Calculated properties

BaS4Sn3 (space group P2_1/c) by r²SCAN+rVV10 → density ρ 4.89 g/cm3, energy above the lowest-energy combination of other phases 27 meV/atom, E_coh 4.12 eV atom⁻¹